Relaxed structures from a DFT study of an O vacancy near the interface of GeO2 on Ge(110)

They can include metastable forms and reference structures, such as a clean host or a free molecule. Learned potentials proposed many of the starting structures, and made any amorphous part.

A periodic cell (Ge254H8O141), relaxed in HSE06:
403
Lattice="11.3532 12.0419 0 -11.3532 12.0419 0 -0.2367 0.3268 27.2834" pbc="T T T"
Ge -2.882 6.134 0.749
Ge -8.589 14.149 0.697
Ge 2.765 14.148 0.711
Ge -2.884 18.172 0.748
Ge 2.618 18.203 0.749
Ge 2.615 6.169 0.765
Ge -8.701 10.076 0.802
Ge -2.959 10.117 0.805
Ge 2.656 10.081 0.808
Ge 8.396 10.116 0.807
Ge -10.027 12.174 0.845
Ge 1.323 12.175 0.848
Ge 1.316 4.078 0.881
Ge -4.27 12.166 0.924
Ge 7.087 12.166 0.931
Ge -4.105 16.033 0.88
Ge 7.259 16.033 0.883
Ge 1.317 16.118 0.896
Ge -4.307 8.111 1.04
Ge 1.19 8.142 1.044
Ge 7.051 8.109 1.047
Ge -2.707 14.003 0.964
Ge 8.652 13.999 0.97
Ge 1.191 20.175 1.028
Ge 4.226 6.106 2.718
Ge -7.107 14.164 2.705
Ge 4.247 14.163 2.715
Ge 4.227 18.145 2.71
Ge -1.482 6.111 2.827
Ge -7.196 10.103 2.809
Ge -1.542 10.142 2.841
Ge 4.159 10.106 2.816
Ge -5.774 12.112 2.833
Ge 5.581 12.113 2.838
Ge -5.646 16.146 2.814
Ge 5.71 16.145 2.813
Ge -1.484 18.149 2.829
Ge -1.537 22.181 2.838
Ge -0.016 4.132 2.935
Ge -11.365 12.087 2.91
Ge -0.015 12.088 2.913
Ge -0.016 16.173 2.948
Ge -1.354 2.089 2.964
Ge -5.735 8.116 2.992
Ge -0.13 8.145 3.046
Ge 5.619 8.116 2.996
Ge -1.358 14.132 2.959
Ge -0.127 20.18 3.035
Ge 2.834 6.109 4.794
Ge -4.341 12.135 4.837
Ge 7.016 12.134 4.84
Ge -8.538 14.147 4.754
Ge 2.816 14.147 4.763
Ge 2.837 18.149 4.791
Ge 1.414 4.119 4.898
Ge -2.896 6.105 4.855
Ge 1.391 8.106 4.94
Ge -8.546 10.104 4.86
Ge -2.913 10.142 4.869
Ge 2.807 10.106 4.865
Ge 8.443 10.139 4.864
Ge -9.938 12.115 4.881
Ge 1.414 12.116 4.887
Ge -2.897 14.134 4.862
Ge 8.458 14.134 4.867
Ge -4.315 16.147 4.872
Ge 7.041 16.147 4.871
Ge 1.416 16.161 4.91
Ge -2.897 18.146 4.86
Ge 1.391 20.144 4.934
Ge -4.31 8.117 4.972
Ge 7.044 8.117 4.975
Ge 4.224 6.118 6.839
Ge -5.733 12.14 6.844
Ge 5.624 12.141 6.848
Ge -7.153 14.144 6.804
Ge -1.457 14.142 6.848
Ge 4.201 14.144 6.812
Ge 4.228 18.158 6.838
Ge -1.462 22.163 6.85
Ge -1.459 2.098 6.857
Ge -0.038 4.108 6.879
Ge -1.466 6.109 6.868
Ge -0.049 8.113 6.911
Ge -7.129 10.114 6.864
Ge -1.464 10.127 6.857
Ge 4.226 10.118 6.867
Ge -11.393 12.131 6.862
Ge -0.037 12.134 6.873
Ge -5.725 16.145 6.868
Ge 5.632 16.144 6.869
Ge -0.034 16.151 6.895
Ge -1.467 18.148 6.876
Ge -0.047 20.148 6.908
Ge -5.709 8.114 6.973
Ge 5.642 8.113 6.975
Ge 2.794 6.121 8.843
Ge -8.575 10.112 8.848
Ge -4.284 12.139 8.818
Ge 7.072 12.137 8.822
Ge -8.581 14.142 8.815
Ge -2.867 14.148 8.84
Ge 2.777 14.145 8.827
Ge 2.807 18.16 8.85
Ge 1.37 4.123 8.886
Ge -2.862 6.112 8.904
Ge 1.366 8.114 8.899
Ge -2.874 10.123 8.874
Ge 2.786 10.12 8.854
Ge 8.479 10.117 8.863
Ge -9.99 12.127 8.871
Ge 1.366 12.132 8.887
Ge 8.488 14.145 8.857
Ge 7.067 16.149 8.861
Ge -4.291 16.151 8.861
Ge 1.374 16.168 8.909
Ge -2.863 18.152 8.916
Ge 1.365 20.143 8.9
Ge -4.285 8.111 8.976
Ge 7.064 8.107 8.978
Ge -1.439 2.13 10.849
Ge -7.122 10.103 10.816
Ge 4.242 10.11 10.825
Ge -5.736 12.118 10.777
Ge 5.633 12.126 10.791
Ge -7.14 14.141 10.799
Ge 4.22 14.142 10.81
Ge -1.436 14.18 10.825
Ge 5.631 16.149 10.839
Ge -5.741 16.156 10.831
Ge -0.039 4.135 10.9
Ge 4.2 6.113 10.862
Ge -0.024 8.126 10.916
Ge -1.456 10.112 10.877
Ge -0.056 12.134 10.897
Ge -0.034 16.183 10.933
Ge 4.223 18.154 10.868
Ge -0.023 20.153 10.921
Ge -1.454 22.139 10.858
Ge -0.06 24.167 10.874
Ge -1.484 6.133 10.955
Ge -5.697 8.116 11.004
Ge 5.645 8.103 11.002
Ge -1.497 18.168 10.981
Ge -4.21 12.116 12.671
Ge 7.17 12.117 12.681
Ge -2.952 14.183 12.724
Ge -8.452 10.151 12.847
Ge -9.942 12.092 12.831
Ge -8.566 14.115 12.791
Ge 2.794 14.123 12.805
Ge 8.464 14.173 12.809
Ge 1.362 4.08 12.915
Ge 2.782 6.108 12.871
Ge 1.45 8.156 12.883
Ge -2.823 10.105 12.907
Ge 8.5 10.07 12.86
Ge 2.906 10.155 12.851
Ge 1.418 12.1 12.863
Ge -4.426 16.162 12.884
Ge 6.977 16.16 12.876
Ge 2.807 18.148 12.875
Ge 1.453 20.185 12.891
Ge -2.958 6.13 12.969
Ge 1.374 16.126 12.958
Ge -2.959 18.148 13.02
Ge 6.98 8.147 13.115
Ge -4.349 8.166 13.113
Ge -5.483 12.295 14.687
Ge 5.875 12.298 14.681
Ge -1.554 14.021 14.679
Ge 4.269 14.118 14.749
Ge -1.501 1.948 14.81
Ge -0.024 8.086 14.835
Ge -6.998 10.376 14.85
Ge -0.032 12.115 14.839
Ge -7.151 14.074 14.782
Ge -0.026 20.109 14.841
Ge -1.448 22.082 14.848
Ge -0.051 24.063 14.787
Ge -0.162 4.01 14.873
Ge -1.444 6.096 14.912
Ge 4.119 6.241 14.935
Ge -1.399 10.091 14.915
Ge 4.316 10.41 14.88
Ge -0.153 15.991 14.924
Ge -5.927 16.194 14.872
Ge 5.492 16.216 14.859
Ge 4.138 18.277 14.945
Ge -1.414 18.099 14.971
Ge -5.844 8.257 15.203
Ge 5.473 8.265 15.206
O 2.987 10.835 15.987
H -2.308 10.046 16.145
H 9.011 10.036 16.089
O -8.201 10.696 16.101
O -4.288 12.366 16.053
O 7.018 12.392 16.08
O -8.233 13.665 16.134
O 6.748 16.04 16.102
O -4.66 16.077 16.109
O 3.337 13.77 16.218
O 2.924 18.184 16.245
O 2.985 6.185 16.303
O -10.558 11.979 16.345
O 0.825 4.06 16.353
O 0.834 8.13 16.393
O 0.815 12.469 16.389
O 0.729 15.687 16.432
O 0.843 20.186 16.389
O -2.272 6.351 16.474
O -2.245 18.358 16.526
Ge -2.896 13.332 16.577
Ge -8.875 12.162 16.749
Ge 8.449 13.266 16.672
Ge 2.529 12.328 16.757
O 6.095 8.118 16.874
O -5.218 8.192 16.874
H -4.996 11.442 17.212
H 6.313 11.394 17.177
Ge 2.045 7.275 17.279
Ge 2.017 19.266 17.268
O 5.602 10.826 17.537
O -5.71 10.923 17.628
O -1.909 12.267 17.592
O 9.212 12.066 17.741
O -0.251 1.93 17.756
Ge 6.901 15.749 17.811
Ge -4.472 15.759 17.807
Ge 0.23 3.578 17.919
O -3.362 14.435 17.852
O 7.99 14.413 17.913
O 2.993 8.51 18.044
Ge 0.084 15.257 18.018
Ge -2.216 5.828 18.134
O 2.996 20.453 18.062
Ge 6.094 9.299 18.191
Ge -5.254 9.36 18.204
Ge -2.181 17.793 18.174
O -1.082 16.498 18.445
O -1.092 4.557 18.452
O -3.784 5.147 18.519
O 1.316 6.329 18.543
O -8.637 12.276 18.459
O 2.816 12.342 18.464
O -3.78 17.165 18.546
O 1.24 18.288 18.474
O -5.929 15.231 18.598
O 5.423 15.25 18.581
Ge -0.796 13.055 18.708
O 7.719 9.235 18.829
Ge 10.408 12.759 18.811
O -3.634 9.311 18.856
O 1.514 3.604 19.078
O 1.45 15.506 19.09
O -1.876 7.145 19.233
O 0.204 11.736 19.287
O -1.861 19.111 19.282
O 3.711 17.25 19.399
O 0.136 23.566 19.384
O 3.812 5.258 19.478
Ge 1.969 17.099 19.53
Ge 2.074 5.16 19.603
O -6.28 9.092 19.587
O 5.079 9.1 19.596
Ge -7.98 8.822 19.713
Ge 3.368 8.888 19.708
Ge -9.535 11.68 19.824
Ge 1.864 11.772 19.806
Ge -3.084 8.137 20.013
Ge -6.578 15.96 20.041
Ge 4.747 15.989 20.006
Ge -3.086 20.122 20.01
O -1.555 13.737 20.122
O -1.481 1.644 20.169
O -8.945 10.131 20.321
O 2.398 10.199 20.3
O -4.419 7.105 20.427
O -4.433 19.107 20.434
O 3.115 7.643 20.887
O 3.142 19.624 20.899
O -7.697 15.048 20.988
O 3.684 15.081 21.02
O -5.224 16.388 21.038
O 6.113 16.442 20.978
O -9.399 12.797 21.149
O 1.497 5.43 21.216
O 1.986 12.841 21.167
O 1.437 17.433 21.154
O 7.536 12.739 21.347
O -3.847 12.755 21.342
O -2.574 8.952 21.473
O -2.59 20.971 21.457
Ge -4.684 5.901 21.627
Ge -2.36 13.613 21.626
Ge -4.69 17.917 21.65
O -6.68 12.503 21.681
O 4.698 12.525 21.691
Ge 9.014 13.601 21.655
Ge -8.025 13.585 21.859
Ge 3.362 13.616 21.884
Ge 1.947 18.903 21.923
Ge 1.966 6.923 21.967
O -2.664 3.186 22.106
O -2.687 15.229 22.123
O 0.548 7.905 22.188
O -5.055 10.372 22.212
O 6.301 10.371 22.21
O 0.549 19.919 22.151
Ge -5.119 12.116 22.334
Ge 6.254 12.115 22.34
O -6.001 6.521 22.596
O 5.336 6.512 22.594
O -3.281 5.707 22.657
O -3.293 17.747 22.691
Ge -3.622 9.528 22.761
Ge 7.727 9.508 22.752
O -1.299 12.985 22.851
O 10.05 12.973 22.899
O 0.031 10.528 23.029
O 0.037 22.544 23.03
Ge -2.731 4.251 23.459
O 2.662 6.487 23.507
O -8.477 13.92 23.509
O 2.898 13.929 23.534
Ge -2.738 16.284 23.481
O 2.631 18.462 23.47
Ge 0.253 20.911 23.543
Ge 0.245 8.908 23.572
O 8.572 10.719 23.646
O -2.789 10.749 23.651
Ge -1.236 11.505 23.725
Ge 10.124 11.472 23.739
O -4.118 8.27 23.837
O 7.22 8.257 23.83
O -4.969 12.768 23.948
Ge -5.589 7.367 24.045
Ge 5.746 7.361 24.045
O 6.414 12.763 23.954
O -1.167 4.511 24.187
O -1.172 16.549 24.2
O -1.201 8.377 24.43
O -6.798 15.932 24.373
O 4.559 15.95 24.385
O -1.196 20.387 24.405
O -6.895 8.406 24.581
O 4.458 8.42 24.587
O 7.435 15.793 24.64
O 1.572 8.735 24.72
O -3.922 15.79 24.67
O 1.576 20.72 24.691
O 1.745 4.243 24.804
Ge -8.298 15.121 24.763
Ge 3.068 15.131 24.787
O 1.754 16.29 24.84
Ge 2.034 7.051 25.019
H -7.368 12.272 25.02
H 4.006 12.277 25.012
Ge 2.027 19.033 24.989
O 0.176 2.138 25.166
Ge 0.068 3.889 25.25
O 0.18 14.193 25.171
O -5.224 6.193 25.269
Ge -5.896 12.181 25.323
Ge 5.476 12.183 25.326
Ge 0.067 15.945 25.268
Ge -5.412 16.497 25.257
Ge 5.957 16.506 25.253
O -5.252 18.228 25.269
O 10.464 11.643 25.429
O -0.895 11.666 25.416
O 0.442 6.386 25.48
O 0.429 18.393 25.477
O -5.377 10.52 25.625
O 5.991 10.522 25.632
Ge -0.904 7.46 25.89
Ge -0.906 19.487 25.876
Ge -6.604 9.349 26.03
Ge 4.761 9.356 26.039
O -8.138 14.35 26.327
O 3.231 14.354 26.348
Ge -0.505 1.041 26.355
O 3.067 6.747 26.386
Ge -0.505 13.094 26.355
O -2.278 18.602 26.448
O 3.063 18.752 26.361
O -2.271 6.561 26.451
O -7.988 10.253 26.578
O 3.382 10.265 26.591
O -5.418 13.023 26.768
O 5.948 13.027 26.77
O -2.014 13.887 26.796
O 9.343 13.88 26.8
O -0.229 4.235 26.949
H -2.309 10.413 26.851
H 9.043 10.409 26.851
O -5.609 16.108 26.934
O 5.766 16.108 26.927
O -0.236 16.268 26.971
O -0.397 20.579 27.135
O -5.961 8.296 27.237
O 5.403 8.295 27.239
O -0.403 8.546 27.158
